Formula	observed	Method	Calculated energy gap [eV]
15R-zinc sulfide	ZnS (β (cubic)): band gap = 3.6 eV (direct)	HISS+SOC	4.0